Computed values

beta-Si3N4 [P63/m, No. 176], interstitial N, charge 0, spin 1/2, about Cs symmetry, nucleus: Si with 4 N at 1.70 to 1.71 Å, 2.81 Å from the atom with the most spin by r2SCAN on HSE06 geometries (remark: the isotropic part lacks core polarization) => ²⁹Si Fermi contact term 19.7 MHz, ²⁹Si dipolar hyperfine coupling T (A∥ = a_iso + 2T) 0.27 MHz
diamond cubic Si [Fd-3m, No. 227], defect pair of a substitutional In dopant and Fe in an interstitial position, charge 0, spin 3/2, about C2v symmetry, nucleus: Si with 3 Si at 2.33 to 2.34 Å, 1 Fe at 2.45 Å and 1 In at 2.62 Å, 2.45 Å from the atom with the most spin, mean of 2 alike by DD-PBE0 on HSE06 geometries (remark: the isotropic part lacks core polarization) => ²⁹Si Fermi contact term -0.78 MHz, ²⁹Si dipolar hyperfine coupling T (A∥ = a_iso + 2T) -2.79 MHz
low quartz (SiO2), defect pair of a Ge substitutional on Si and an O-site vacancy, charge -1, spin 1/2, about C1 symmetry, nucleus: Si with 3 O at 1.64 to 1.66 Å and 1 Ge at 2.62 Å, 2.62 Å from the atom with the most spin by DFT-HSE06 (remark: a lower, rearranged state exists; the isotropic part lacks core polarization) => ²⁹Si Fermi contact term -963 MHz, ²⁹Si dipolar hyperfine coupling T (A∥ = a_iso + 2T) -32.8 MHz
4H-SiC [P63mc, No. 186], Mn substitutional on Si, 4H polytype, charge 0, spin 3/2, on the hexagonal site of Si, about C3v symmetry, nucleus: Si with 4 C at 1.85 to 1.89 Å, 3.09 Å from the atom with the most spin, mean of 3 alike by PBEsol on HSE06 geometries (remark: may be spin-contaminated; the isotropic part lacks core polarization) => ²⁹Si Fermi contact term -2.73 MHz, ²⁹Si dipolar hyperfine coupling T (A∥ = a_iso + 2T) -0.53 MHz